First-principles data

MgFeP$_{2}$O$_{7}$ (P-1, #2), calculated at 600 K
functional: r²SCAN+U
phonon thermal conductivity (κ$_{ph}$): 2.8 W/m·K
phonon thermal conductivity of the isotopically pure crystal: 2.9 W/m·K
lattice thermal conductivity at a grain size of 100 nm: 2.4 W/m·K
phonon thermal diffusivity: 0.92 mm²/s
C$_{V}$ per unit volume: 3.09 MJ/(m³ K)
mode-heat-capacity-weighted average anharmonic linewidth as a percentage of frequency: 4.0

zinc blende indium antimonide (F-43m, #216), calculated at 600 K
functional: r²SCAN+rVV10
phonon thermal conductivity (κ$_{ph}$): 6.4 W/m·K
phonon thermal conductivity of the isotopically pure crystal: 6.4 W/m·K
lattice thermal conductivity at a grain size of 100 nm: 3.1 W/m·K
phonon thermal diffusivity: 5.4 mm²/s
C$_{V}$ per unit volume: 1.18 MJ/(m³ K)
mode-heat-capacity-weighted average anharmonic linewidth as a percentage of frequency: 2.6

Be$_{4}$TeO$_{7}$ (F-43m, #216), calculated at 600 K
functional: DFT-r2SCAN
phonon thermal conductivity (κ$_{ph}$): 26 W/m·K
phonon thermal conductivity of the isotopically pure crystal: 27 W/m·K
lattice thermal conductivity at a grain size of 100 nm: 17 W/m·K
phonon thermal diffusivity: 6.8 mm²/s
C$_{V}$ per unit volume: 3.86 MJ/(m³ K)
mode-heat-capacity-weighted average anharmonic linewidth as a percentage of frequency: 0.94

La$_{2}$FeGeO$_{6}$ (P-1, #2), calculated at 300 K
functional: r²SCAN+U
lattice thermal conductivity κ$_{L}$ in the a direction: 2.6 W/m·K
lattice thermal conductivity along the b axis: 2.5 W/m·K
κ$_{L}$,c: 2.3 W/m·K

BiFePtO$_{6}$ (P-31c, #163), calculated at 300 K
functional: r²SCAN+U
lattice thermal conductivity κ$_{L}$ in the a direction: 13 W/m·K
lattice thermal conductivity along the b axis: 13 W/m·K
κ$_{L}$,c: 12 W/m·K

monoclinic double perovskite strontium yttrium niobate, calculated at 600 K
functional: DFT-r2SCAN
phonon thermal conductivity (κ$_{ph}$): 1.7 W/m·K
phonon thermal conductivity of the isotopically pure crystal: 1.7 W/m·K
lattice thermal conductivity at a grain size of 100 nm: 1.6 W/m·K
phonon thermal diffusivity: 0.61 mm²/s
C$_{V}$ per unit volume: 2.78 MJ/(m³ K)
mode-heat-capacity-weighted average anharmonic linewidth as a percentage of frequency: 8.0

Ca$_{2}$AlCrO$_{5}$ (Ima2, #46), calculated at 600 K
functional: r²SCAN+U
lattice thermal conductivity κ$_{L}$ in the a direction: 2.7 W/m·K
lattice thermal conductivity along the b axis: 2.9 W/m·K
κ$_{L}$,c: 3.0 W/m·K

La$_{6}$TeO$_{12}$ (R-3, #148), calculated at 300 K
functional: DFT-r2SCAN
lattice thermal conductivity κ$_{L}$ in the a direction: 4.1 W/m·K
lattice thermal conductivity along the b axis: 4.1 W/m·K
κ$_{L}$,c: 5.2 W/m·K

AlCl3 (C2/m), at 600 K
functional: r²SCAN+rVV10
phonon thermal conductivity (κ$_{ph}$): 3.4 W/m·K
phonon thermal conductivity of the isotopically pure crystal: 3.4 W/m·K
lattice thermal conductivity at a grain size of 100 nm: 2.8 W/m·K
phonon thermal diffusivity: 1.8 mm²/s
C$_{V}$ per unit volume: 1.82 MJ/(m³ K)
mode-heat-capacity-weighted average anharmonic linewidth as a percentage of frequency: 4.2

Ca$_{5}$Te$_{4}$Se (Immm, #71), calculated at 600 K
functional: r²SCAN+rVV10
phonon thermal conductivity (κ$_{ph}$): 3.3 W/m·K
phonon thermal conductivity of the isotopically pure crystal: 3.4 W/m·K
lattice thermal conductivity at a grain size of 100 nm: 2.2 W/m·K
phonon thermal diffusivity: 2.5 mm²/s
C$_{V}$ per unit volume: 1.34 MJ/(m³ K)
mode-heat-capacity-weighted average anharmonic linewidth as a percentage of frequency: 4.5

C40 chromium disilicide, calculated at 600 K
functional: DFT-r2SCAN
lattice thermal conductivity κ$_{L}$ in the a direction: 12 W/m·K
lattice thermal conductivity along the b axis: 12 W/m·K
κ$_{L}$,c: 17 W/m·K

Ba$_{2}$FeS$_{3}$ (Pnma, #62), calculated at 300 K
functional: r²SCAN+rVV10
phonon thermal conductivity (κ$_{ph}$): 2.6 W/m·K
phonon thermal conductivity of the isotopically pure crystal: 2.6 W/m·K
lattice thermal conductivity at a grain size of 100 nm: 1.8 W/m·K
phonon thermal diffusivity: 1.8 mm²/s
C$_{V}$ per unit volume: 1.48 MJ/(m³ K)
mode-heat-capacity-weighted average anharmonic linewidth as a percentage of frequency: 1.7